Simulation summary

a freestanding (001)-oriented monoclinic HfO$_2$ (P21/c) thin film with a thickness of 6 cation layers (2×1 cell, bare, doped with 1 Zr for Hf per 53 Å² cell, dopants in the second cation layer) was studied in one-shot HSE06 on r²SCAN+rVV10 orbitals and geometries (remark: the same calculation in r2SCAN+rVV10 missed its lab check), where its segregation energy from the film's middle (negative if favorable) equals -0.008 eV per Zr.